Calculated properties

formula; symmetry; case; method; remark; relaxation energy (charge 0, from the geometry of charge -1) [eV]; Huang Rhys factor (charge 0, from the geometry of charge -1); effective phonon energy (charge 0, along the 0/-1 configuration coordinate) [meV]; relaxation energy (charge -1, from the geometry of charge 0) [eV]; Huang Rhys factor (charge -1, from the geometry of charge 0); effective phonon energy (charge -1, along the 0/-1 configuration coordinate) [meV]
cubic boron arsenide; No. 216; B-site Cu, net spin 2 μB at charge 0 and 1 μB at charge -1; DD-r2SCAN; "the spin is unsure; such values missed their lab check"; 0.08; 3.7; 23; 0.09; 4.0; 24